Simulation summary

Ru2Al3 in I4/mmm, Hg substituting for Al (next to 6 Al and 8 Ru), 1 in 15 by SCAN => DOS near E_F (about ±0.4 eV) 0.276 states/eV per atom
Hf₃Ge₃N₈ in Imm2, #44, oxygen dopant on a nitrogen site (next to 2 Ge and 2 Hf), substitution level 1/16 by r2SCAN => energy of substitution -2.3 eV
K₄IrO₄ in I4/m, #87, neutral iridium self-interstitial, supercell size: 36 atoms by r2SCAN+D3(BJ) => net spin magnetisation per cell 11 μ_B, max. atomic spin moment m_s 1.161 μ_B
Be₃MgO₄ in I4̄2m, #121, copper dopant on a magnesium site, substitution level 1/8 by HSE06 => computed widest band gap in the vicinity of the Fermi level 3.538 eV, computed energy gap between occupied and unoccupied states 3.350 eV, net spin magnetisation per cell 1 μ_B, max. atomic spin moment m_s 0.748 μ_B
ordered Cd₀.₅Zn₀.₅Cl₂ in C2/m, #12, two-dimensional (2D) nanosheet, 2 ML by r2SCAN => ionization energy 8.2 eV
Zr₂Ta₃ in R3̄m, #166 by LDA => computed band gap 0.0 eV
Pb₂SnS₂Se in P3m1, #156, (112̄0)-oriented surface, film thickness 6.4 Å by PBE => average nearest-neighbor distance ⟨d_NN⟩ 2.659 angstrom, z_max − z_min of the slab's atomic positions 4.182 angstrom, shortest interatomic distance 2.537 angstrom
RuIr in P6̄m2, #187, (112̄0)-oriented surface, film thickness 8.1 Å by BLYP => work function Φ 4.5 eV
WSSe, neutral S-on-W antisite in a sheet, 36-atom cell by HSE06@PBE (remark: doubtful) => electron affinity χ 4.8 eV
Ti₆Ir₇Al₁₆ in Fm3̄m, #225, neutral titanium antisite on the aluminum site (13-fold site), 29-atom host supercell, chemical potentials taken from the elemental phases by r2SCAN => E_f -0.2 eV
CdZn₅S₆ in P3m1, #156, phosphorus dopant on a sulfur site (site 2 of 6), substitution level 1/18 by r2SCAN => energy of substitution 2.5 eV
NbNBr in P3m1, sheet, 3 layers by PBEsol => DOS near E_F (about ±0.2 eV) 1.129 states/eV per atom